{"compound": "adsorbed layer of oxygen atoms on ScSi(010) (Sc/Si-terminated, unit cell with c < a < b)", "system": "in-plane cell area 1.16 nm²", "method": "r2SCAN+rVV10//rev-vdW-DF2", "remark": "not checked against measurements; the program warned about an electronic state", "E_form per adsorbate (mean, 0.9 nm⁻², O2(g) reference) [eV]": -4.04}
{"compound": "amorphous Ga-Zn oxide (Ga:Zn = 1:5)", "system": "Zn atom (bonded to 3 O; to 4 O without the defect; 2.76 Å from the defect) at an O vacancy holding two H (charge +2; as one H on metal and a hydroxyl; the missing O was bonded to 4 Zn; nearest metals Zn at 2.1 Å, Zn at 2.2 Å, Zn at 2.3 Å, Zn at 2.8 Å and Zn at 3.7 Å)", "method": "r2SCAN", "remark": "not checked against measurements; a learned potential made the glass; without the cell's charged background, about 0.2 eV higher per unit of positive charge; with the core hole its sign may differ", "initial-state zinc 1s core-electron binding energy minus its mean value in the film without defects [eV]": 0.87, "initial-state zinc 1s core-electron binding energy minus that of the same atom without the defect [eV]": 0.64}
{"compound": "β-Si3N4(0001) with 6.0 NH2/nm² and 6.0 NH/nm²", "system": "band of the rock of CH3 bonded to Si (the highest in wavenumber of 3 such; 2 modes per cell) at the reacting site after the step N-H* + SiMe3Cl → N-SiMe2Cl* + CH4, in-plane cell area of 1.5 nm²", "method": "rev-vdW-DF2", "remark": "not checked against measurements; the product may have lower forms", "per-cell infrared absorption intensity for light polarized normal to the surface [km/mol]": 2.6}
{"compound": "wurtzite GaN alloyed with Dy at 33.3% of the cation sites", "system": "zero external stress, random alloy modelled by one Ga32Dy16N48 SQS, no domain walls", "method": "HSE06", "remark": "the same calculation in r2SCAN+rVV10 missed its lab check", "piezoelectric modulus d33 [pm/V]": 13.9, "piezoelectric modulus d31 [pm/V]": -6.1, "piezoelectric modulus d15 [pm/V]": -5.0, "d33,f (clamped film, along c) [pm/V]": 7.55}
{"compound": "(100)-(2×1) Si0.5Ge0.5 with a single H on each dimer atom, having adsorbed 3.3 HCl per nm²", "system": "removal of one surface atom as SiCl3(g), surface area of 1.23 nm² per cell", "method": "rev-vdW-DF2//r2SCAN+rVV10", "remark": "not checked against measurements; a rebuilt layer, which a real surface needn't reach; an upper bound; one random arrangement of the alloy", "ΔE_removal at the most favorable site found, with any ligands drawn from the surface [eV]": 2.88}
{"compound": "a-InGaZnO4", "system": "O atom (bonded to 1 In and 2 Ga at 1.85 to 2.06 Å), quenched sample no. 4, free of defects", "method": "r2SCAN with semicore states", "remark": "such values missed their lab check; a learned potential made the glass", "¹⁷O quadrupolar coupling constant C_Q [MHz]": 2.81}
{"compound": "nitrogen–potassium neutral-atom pair in isolation", "system": "energies in the center-of-mass system, collision at zero impact parameter, lowest state found", "method": "scalar-relativistic CCSD(T)", "remark": "not checked against measurements", "r_min(E = 1 eV) [angstrom]": 1.798, "r_min(E = 3 eV) [angstrom]": 1.555, "r_min(E = 10 eV) [angstrom]": 1.197, "r_min(E = 30 eV) [angstrom]": 0.963, "r_min(E = 100 eV) [angstrom]": 0.743, "r_min(E = 300 eV) [angstrom]": 0.542}
{"compound": "amorphous In-Ga-O with In:Ga = 3:1", "system": "O atom (of a hydroxyl; neighbours Ga at 1.93 Å (which has 4 O), In at 2.23 Å (6 O); H at 0.980 Å; 0.98 Å from the defect) at interstitial H (charge +1; as a hydroxyl; nearest metals Ga at 2.5 Å, In at 2.7 Å, Ga at 2.9 Å, Ga at 3.2 Å and In at 3.2 Å)", "method": "r2SCAN", "remark": "not checked against measurements; a learned potential made the glass; without the cell's charged background, about 0.2 eV higher per unit of positive charge; with the core hole its sign may differ", "initial-state oxygen 1s core-electron binding energy minus its mean value in the film without defects [eV]": 1.31, "initial-state oxygen 1s core-electron binding energy minus that of the same atom without the defect [eV]": 1.72}
{"compound": "amorphous In-Ga-Zn oxide (In:Ga:Zn = 5:1:3)", "system": "O atom (bonded to 2 In and 1 Ga; 1.57 Å from the defect) at interstitial H (charge -1; as a hydroxyl; nearest metals Zn at 2.5 Å, Zn at 2.6 Å, Zn at 2.6 Å, In at 2.9 Å and In at 2.9 Å)", "method": "r2SCAN", "remark": "not checked against measurements; a learned potential made the glass; metals trap two of the electrons, and in HSE06 such forms are almost never as stable as charge +1; includes a lasting rearrangement of the glass; without the cell's charged background, about 0.2 eV higher per unit of positive charge; with the core hole its sign may differ", "initial-state oxygen 1s core-electron binding energy minus its mean value in the film without defects [eV]": -0.20, "initial-state oxygen 1s core-electron binding energy minus that of the same atom without the defect [eV]": 0.04}
{"compound": "zinc-blende AlAs", "space_group": "F-43m", "system": "P on Al's site, charge +2, no free-carrier scattering, 1e20 defects/cm³, 300 K, relaxation-time approximation", "method": "HSE06 (partly with r2SCAN force constants) + T-matrix and Boltzmann transport", "remark": "the same calculation in r2SCAN missed its lab check on dopants that give free carriers; the defect's scattering is probably a little low", "cut-off frequency below which phonon modes account for 50% of the lattice heat conduction [THz]": 1.9, "mean free path below which phonons carry 50% of the heat [nm]": 390}
{"compound": "amorphous SiO2 surface bearing 4.1 OH groups per nm²", "system": "reaction [C2H5O]* + MoF6 → F* + [C2H5O]MoF5 at a full inhibitor layer of ethanol (bound by EtOH + OH* → C2H5O* + H2O; 3.4 per nm²), less one molecule per cell,, A = 1.45 nm² per cell", "method": "HSE06-D3(BJ)//r2SCAN+rVV10", "remark": "not checked against measurements; one patch of a glass that a learned potential made; the slab has a lower form", "ΔETS (vs. separated reactants) [eV]": 1.01, "activation energy from the adsorbed state [eV]": 1.39, "energy change of reaction from isolated reactants to adsorbed products [eV]": -0.98, "energy of the separated products relative to the separated reactants [eV]": -0.49}
{"compound": "surface step Rh(C2H5)(ads) → Rh(ads) + C2H5(ads) on RhAl(110) with mixed Al/Rh termination", "method": "r2SCAN+rVV10//rev-vdW-DF2", "remark": "this method puts whole depositions too far uphill", "surface reaction energy ΔE, each adsorbate in its own cell [eV]": 0.54}